Al4Ni15Co (space group P4/mmm, tetragonal) by r²SCAN → Co 3d orbital occupancy per atom 7.7, cobalt 3d band centre (filled states only, Fermi level at zero) -3.01 eV, Ni 3d orbital occupancy per atom 8.8, nickel 3d band centre (filled states only, Fermi level at zero) -2.17 eV, Al 3p orbital occupancy per atom 2.4, aluminum 3p band centre (filled states only, Fermi level at zero) -4.39 eV